Calculated properties

[PBEsol] orthorhombic Pd3P(010) surface (space group Pnma), 7.4 Å thin film: mean nearest-neighbor separation = 2.281 Å, slab thickness between the outermost nuclei = 5.971 Å, minimum nearest-neighbour distance = 2.267 Å
[LDA] tetragonal AgTcO4 (silver pertechnetate) (space group I41/a), (001) slab, 8.3 Å thin film: mean nearest-neighbor separation = 1.826 Å, slab thickness between the outermost nuclei = 7.486 Å, minimum nearest-neighbour distance = 1.702 Å
[PBEsol] rhombohedral Ti2Co3Al3(11-20) surface (space group R3m), 4.1 Å thin film: mean nearest-neighbor separation = 2.409 Å, slab thickness between the outermost nuclei = 2.897 Å, minimum nearest-neighbour distance = 2.140 Å
[PBE] L12 Ni3Fe(111) surface, 8.2 Å thin film: mean nearest-neighbor separation = 2.453 Å, slab thickness between the outermost nuclei = 6.073 Å, minimum nearest-neighbour distance = 2.432 Å
[PBEsol] tetragonal MnFeCo(100) surface (space group I4mm), 4.2 Å thin film: mean nearest-neighbor separation = 2.390 Å, slab thickness between the outermost nuclei = 2.879 Å, minimum nearest-neighbour distance = 2.341 Å
[LDA] ZrMoCN (space group P3m1), (11-20) surface, 7.5 Å film: mean nearest-neighbor separation = 2.088 Å, slab thickness between the outermost nuclei = 6.179 Å, minimum nearest-neighbour distance = 1.977 Å
[PBEsol] PdAg2 (space group C2/m), (100) surface, 6.9 Å film: mean nearest-neighbor separation = 2.779 Å, slab thickness between the outermost nuclei = 4.728 Å, minimum nearest-neighbour distance = 2.751 Å
[r2SCAN] tetragonal InGaAl2N4(100) surface (space group I-4), 9.0 Å thin film: mean nearest-neighbor separation = 1.871 Å, slab thickness between the outermost nuclei = 8.276 Å, minimum nearest-neighbour distance = 1.510 Å
[PBE] SnGeSe2 (space group R3m), (11-20) surface, 8.2 Å film: mean nearest-neighbor separation = 2.651 Å, slab thickness between the outermost nuclei = 6.286 Å, minimum nearest-neighbour distance = 2.568 Å
[r2SCAN] hexagonal YTeCl(11-20) surface (space group P63mc), 8.5 Å thin film: mean nearest-neighbor separation = 2.715 Å, slab thickness between the outermost nuclei = 7.322 Å, minimum nearest-neighbour distance = 2.602 Å
[PBE] Ge4H, 2D sheet, outermost H replaced by Br: mean nearest-neighbor separation = 2.427 Å, thickness excluding van der Waals radii = 15.45 Å, distance from a substituent to the closest unsubstituted atom of the slab = 2.334 Å
[r2SCAN+D3(BJ)] In2TeSe (space group P3m1), sheet, 1 layer: mean nearest-neighbor separation = 2.742 Å, thickness excluding van der Waals radii = 5.433 Å, lattice parameter a = 4.167 Å